Task: estimate the r2SCAN ΔSCF result for an O atom (of a hydroxyl; neighbours Ga at 1.84 Å (which has 4 O), In at 2.12 Å (5 O); H at 1.042 Å; 1.04 Å from the defect) at interstitial H (charge +1; as a hydroxyl; nearest metals Ga at 2.3 Å, In at 2.7 Å, In at 2.8 Å, Ga at 2.8 Å and In at 3.0 Å) in amorphous form of InGaZnO4 (remark: a learned potential made the glass; without the cell's charged background, about 0.2 eV higher per unit of positive charge).
Answer: oxygen 1s core-level binding energy minus its mean value in the film without defects 1.31 eV